Simulation summary

Crystal	Functional	Remark	Reaction energy with each species adsorbed separately [eV]
the reaction B2* → 2 B* on Al/Sc-terminated Al3Sc(111)	rev-vdW-DF2	not checked against measurements; the surface itself rearranges; an adsorbed atom has sunk below the surface	0.92